First-principles data

According to r2SCAN, Cu2KCs2F7 in I4/mmm has a calculated E_g of 0.00 eV.
According to r2SCAN, Sc2Sr3O6 in I4/mmm has a Pugh's ratio B/G of 2.07, a longitudinal sound velocity v_L of 6.41 km s⁻¹, a transverse speed of sound of 3.48 km s⁻¹, a Debye velocity of 3.88 km s⁻¹, a Debye temperature (Θ_D) of 468 K and a minimum lattice thermal conductivity κ_min of 1.2 W/mK.
According to HSE06, CaNa2Ge in Pmmn has a calculated direct band gap of 0.27 eV, a calculated band-gap energy (incl. SOC) of 0.13 eV and a calculated smallest direct gap including spin–orbit coupling (SOC) of 0.26 eV.
According to r2SCAN, AlInCa2S5 in Cmc21 has a nearest-neighbour bond length d(Al–S) of 2.20 angstrom, a nearest-neighbour bond length d(In–S) of 2.52 angstrom and a nearest-neighbour bond length d(Ca–S) of 2.83 angstrom.
At the r2SCAN level, In4ZnAu3Sr2 in P-4m2 shows an electron occupation of the 5p subshell per indium atom of 2.6 and an In 5p-band center vs. E_F (occupied states) of -2.63 eV.
According to r2SCAN+rVV10, C8H11ClCoN3O5P in C2/m has a hole eff. mass (b direction) of 9.8 m₀ and a m_h* along a of 33 m₀.
According to r2SCAN, AgCu2NiSc4 in R-3m has an elastic modulus c11 of 152 GPa, an elastic modulus c12 of 75.4 GPa, an elastic modulus c13 of 69.3 GPa, an elastic modulus c33 of 157 GPa, an elastic modulus c44 of 36.5 GPa and an elastic modulus c14 of -4.0 GPa.
At the r2SCAN level, Zn3Ca5 in I4/mcm shows a formation energy of -0.19 eV atom⁻¹.
According to r2SCAN+rVV10, La2PSe in R-3m has an intraband plasma frequency of 4.00 eV, a √⟨v_F²⟩ of 6.57 ×10⁵ m/s, a ρ_0 × λ of 21.1 ×10⁻¹⁶ Ω m², a plasma frequency along the direction where it is lowest of 3.79 eV, a maximum Drude plasma frequency of 4.10 eV and a ρ_0λ along the best axis of 20.5 ×10⁻¹⁶ Ω m².
According to r2SCAN, Zr6CuSn2 in P-62m has a N_4d(E_F) of Zr in states/(eV·Zr atom) of 1.06, a N_3d(E_F) of Cu in states/(eV·Cu atom) of 0.18, a N_5s(E_F) of Sn in states/(eV·Sn atom) of 0.008 and a N_5p(E_F) of Sn in states/(eV·Sn atom) of 0.20.
According to r2SCAN+U+rVV10, NiTl3Na3Br8 in R-3m has a net magnetization of 0.00 μ_B/atom.
At the r2SCAN shifted to the HSE06 gap level, FrScC2O6 in C2/c shows a 589 nm refractive index along an indicatrix axis inclined at 29° to a of 1.65, a refractive index n along [010] at λ = 589 nm of 1.69 and a principal index of refraction at λ = 589 nm with vibration direction 54° from c of 1.76.